Formula, Symmetry, Case, Theory, Remark, Result
perovskite CaMnO₃, Pnma, -, r2SCAN+U, -, calculated Kane energy at the minimum direct band gap 0.00 eV; calculated offset of the absorption edge above Eg 0.09 eV; birefringence Δn at 589 nm 0.124; real part of the complex refractive index at 589 nm 3.37
Pb4Zr3TiO12, Pm, "gap: HSE06, wavelength: 589, thickness: 500", r²SCAN, -, calculated Kane energy at the minimum direct band gap 3.38 eV
rhombohedral Na₄CaBi₂, R-3m, -, r²SCAN, -, calculated Kane energy at the minimum direct band gap 3.42 eV
monoclinic Na₂FeRhO₄, P2/m, "gap: HSE06, wavelength: 193, thickness: 500", r2SCAN+U, -, calculated Kane energy at the minimum direct band gap 0.07 eV
orthorhombic CdZnAs₄, F222, -, r²SCAN, -, calculated Kane energy at the minimum direct band gap 3.40 eV
K4Pr2TeSe2S4, P2, "gap: HSE06, wavelength: 589, thickness: 500", r²SCAN, 4f levels left out, calculated Kane energy at the minimum direct band gap 0.00 eV
triclinic Cs₆Cd₆Te₁₁, P1, "gap: HSE06, wavelength: 589, thickness: 500", r2SCAN+rVV10, -, calculated Kane energy at the minimum direct band gap 0.04 eV
cubic GeSb₁₂O₂₀, I23, -, r²SCAN, -, calculated Kane energy at the minimum direct band gap 0.02 eV
orthorhombic Ta₂O₃Cl₃, Amm2, "gap: G0W0, wavelength: 419, thickness: 500", r²SCAN, -, calculated Kane energy at the minimum direct band gap 0.00 eV
orthorhombic BaHfTe₃, Pnma, "gap: HSE06, wavelength: 248, thickness: 500", r2SCAN+rVV10, -, calculated Kane energy at the minimum direct band gap 0.25 eV
rhombohedral NaLuO₂, R-3m, "gap: HSE06, wavelength: 589, thickness: 500", r²SCAN, -, calculated Kane energy at the minimum direct band gap 4.16 eV
monoclinic BaIn₂O₄, P2₁/c, -, r2SCAN+rVV10, -, calculated Kane energy at the minimum direct band gap 0.08 eV